Calculated properties

orthorhombic BeSrF4 (Pmmn) was studied in RPBE, where its conduction-band effective mass equals 0.56 mₑ.
monoclinic ordered Cd0.75Zn0.25Se (Cm) was studied in DFT-PBE, where its conduction-band effective mass equals 0.06 mₑ.
PbCaTi2O6 (I-42m) (on the lattice of PbCaHf2O6) was studied in DFT (r2SCAN) (remark: doubtful), where its conduction-band effective mass equals 0.89 mₑ.
Mg3SSeTe (P3m1) was studied in DFT-PBE, where its conduction-band effective mass equals 0.21 mₑ.
Within rVV10, monoclinic GeSiN2O (Cc) (+2% uniaxial strain along [010]) is found to have a conduction-band effective mass of 0.41 mₑ.
Within DFT-PBEsol, monoclinic ZrSi5N8 (Pm) is found to have a conduction-band effective mass of 1.08 mₑ.
Within LDA (VWN), monoclinic SnPtS4 (P2/m) is found to have a conduction-band effective mass of 0.43 mₑ.
Zr2TiGeO8 (Cm) (-3.6% biaxial strain in the (010) plane) was studied in DFT-PBEsol (remark: doubtful), where its conduction-band effective mass equals 4.18 mₑ.
When unstrained TiO2 (anatase, I41/amd) is measured, the electron mass is 1 m_e (single crystal). Within DFT-PBE, trigonal titanium(IV) oxide (P3121) (+0.5% uniaxial strain along [0001]) is found to have a conduction-band effective mass of 1.20 mₑ.
monoclinic Cu2InScO4 (P2/m) was studied in DFT-PBEsol, where its conduction-band effective mass equals 0.65 mₑ.
orthorhombic Ba3HfTi2O9 (Cmmm) was studied in DFT-PBEsol, where its conduction-band effective mass equals 0.63 mₑ.
InSc2BN4 (Cm) (+1.5% biaxial strain in the (010) plane, other dimensions held) was studied in DFT (r2SCAN), where its conduction-band effective mass equals 0.20 mₑ.
Within DFT-PBEsol, tetragonal lead dibromide (P42/mnm) (+1% biaxial strain in the (001) plane) is found to have a conduction-band effective mass of 0.30 mₑ.
Within DFT-PBE, tetragonal K5Sr2As3 (I4/mmm) (remark: doubtful: the gap is so narrow that the bands may be inverted) is found to have a conduction-band effective mass of 0.12 mₑ.
Within GLLB-SC, NaAuF4 (I4/mcm) (remark: doubtful) is found to have a conduction-band effective mass of 3.28 mₑ.
Within DFT (r2SCAN), monoclinic ordered W0.75Mo0.25O3 (Cm) (+2.4% uniaxial strain along [100]) (remark: doubtful) is found to have a conduction-band effective mass of 0.49 mₑ.